Calculated properties

| Formula | Case | Theory | Remark | Result |
|---|---|---|---|---|
| slab of Ge(111) whose top-layer atoms are each capped with one H | etch step (*Ge)GeF3 + HF(g) + NH3(g) → *GeH + GeF4(g) + NH3(g) (HF breaking the last Ge-Ge back bond, with NH3 as the proton's relay; once the site has reacted with 2 HF), periodic slab with a lateral area of 1.25 nm² | HSE06-D3(BJ)//r²SCAN+rVV10 | its k-points omit Γ, so the gap may be too wide; may include the relief of strain in an etched pit | calculated E_LUMO − E_HOMO of the reacted thin slab (surface states counted, any gas product removed) 1.90 eV; top of the slab's occupied states relative to vacuum at the end of the step, with any evolved gas removed -4.87 eV; vacuum-aligned lowest unoccupied level of the product slab, free of gaseous products -2.97 eV |
| Cl-terminated α-cristobalite SiO2(101) (4.9 Cl nm⁻²) | etch step (*O)2SiCl2 + Cl2(g) → (*O)SiCl3 + *OCl (Cl2 breaking the Si-O back bond; once the site has reacted with 1 HCl), periodic slab with a lateral area of 1.63 nm² | HSE06-D3(BJ)//r²SCAN+rVV10 | - | calculated E_g of the thin slab before reaction, surface states included 7.38 eV; highest occupied level of the slab relative to the vacuum level before reaction -8.96 eV; energy of the lowest unoccupied state of the initial slab, referenced to vacuum -1.57 eV; calculated bandgap of the thin slab with surface states in the adsorbed-product configuration 5.34 eV |